Computed values

1. Ca4Au5Ge2 (space group P2/m, #10): DFT-r2SCAN DOS(EF) 0.40 per eV per atom